{"formula": "monoclinic HfO2", "sg": "P21/c", "case": "S on O's site next to Si on Hf's site, charge -1, spin 1/2, on the O site with 4 Hf at a mean 2.20 Å, about C1 symmetry, nucleus: O with 1 Si at 1.66 Å and 2 Hf at 2.10 to 2.19 Å, 1.66 Å from the atom with the most spin", "xc": "HSE", "remark": "this charge is never the stable one", "Fermi contact hyperfine coupling a_iso of ¹⁷O [MHz]": -50.0, "anisotropic ¹⁷O hyperfine coupling constant b (A∥ = a + 2b) [MHz]": -4.44, "¹⁷O quadrupolar coupling constant CQ [MHz]": -3.20, "asymmetry parameter of the electric-field-gradient (EFG) tensor": 0.74, "spin density integrated over the atom's Voronoi cell [electrons]": 0.034, "l = 0 projected spin population in the atom's PAW sphere [electrons]": 0.005}
{"formula": "monoclinic zirconia", "case": "substitutional Ru impurity at the Zr site (Ru_Zr), charge -1, spin 1/2, about C1 symmetry, nucleus: O with 3 Zr at 2.09 to 2.15 Å, 2.72 Å from the atom with the most spin", "xc": "PBEsol on HSE06 geometries", "Fermi contact hyperfine coupling a_iso of ¹⁷O [MHz]": -23.0, "anisotropic ¹⁷O hyperfine coupling constant b (A∥ = a + 2b) [MHz]": -7.07, "¹⁷O quadrupolar coupling constant CQ [MHz]": 1.01, "spin density integrated over the atom's Voronoi cell [electrons]": 0.051}
{"formula": "zircon-type hafnium silicate", "case": "F-Ti pair (F_O–Ti_Hf), charge 0, spin 1/2, about Cs symmetry, nucleus: O with 1 Si at 1.63 Å, 1 Ti at 2.11 Å and 1 Hf at 2.25 Å, 2.11 Å from the atom with the most spin, mean of 2 alike", "xc": "HSE", "Fermi contact hyperfine coupling a_iso of ¹⁷O [MHz]": 4.40, "anisotropic ¹⁷O hyperfine coupling constant b (A∥ = a + 2b) [MHz]": -0.44, "spin density integrated over the atom's Voronoi cell [electrons]": 0.001, "l = 0 projected spin population in the atom's PAW sphere [electrons]": -0.001, "local p-channel spin population (PAW-sphere projection) [electrons]": -0.004}
{"formula": "HfZrO4", "sg": "Pc", "case": "Al on Zr's site next to W on Hf's site, polar orthorhombic phase, Hf and Zr in alternate (001) planes, charge -1, spin 1, about C1 symmetry, nucleus: O with 1 W at 2.10 Å, 2 Zr at 2.15 to 2.27 Å and 1 Hf at 2.25 Å, 2.1 Å from the atom with the most spin", "xc": "DD-PBE0 on HSE06 geometries", "Fermi contact hyperfine coupling a_iso of ¹⁷O [MHz]": 1.14, "anisotropic ¹⁷O hyperfine coupling constant b (A∥ = a + 2b) [MHz]": 1.90, "spin density integrated over the atom's Voronoi cell [electrons]": 0.062}